First-principles data

IrTaO4 (I41md) / HSE06 / calculated direct gap Eg^dir 2.51 eV / calculated fundamental gap including spin–orbit effects 2.35 eV / ρ_calc 10.73 g/cc / energy relative to competing phases 42 meV per atom
rock salt SnTe (Fm-3m) / r2SCAN+rVV10 / E_f -0.28 eV/atom [measured: formation enthalpy = -61.1 kJ/mol (cubic)]
LaAl3C3 (P-6m2) / r2SCAN / net spin moment 0.00 Bohr magnetons per atom
Cd3ZnTe2Se2 (230) surface (Pmn2_1) / the study of adsorption in HSE06 (starting from r2SCAN+rVV10's structures) / HSE06 adsorption energy of O 2.10 eV / HSE06 adsorption energy of S 0.82 eV / HSE06 adsorption energy of O relative to that of S 1.28 eV
Mg3SnTe2I4 (R-3m) / r2SCAN+rVV10 / average volume per atom 32.5 Å³/atom
Mg3Cu2 (P42/mnm), (101) surface / r2SCAN / surface energy γ 0.98 J m⁻²
Sc4ZrN5 (105) surface (Immm) / r2SCAN+rVV10 / E_vac − EF 2.47 eV
Mg2Mn3O8 (R-3m) / r2SCAN / calculated band gap 2.41 eV
MgTi2O4 (130) surface (Cmcm) / PBEsol / E_vac − EF 2.24 eV
HfMnIr2 (Fm-3m) / r2SCAN / E_f -0.81 eV/atom
BaCa(O2)2 (P2_1/c) / HSE06 / calculated band gap 3.89 eV
Cu2TeSe2 (C2) / r2SCAN+rVV10 / modulus of elasticity in shear 25 GPa / E-modulus 67 GPa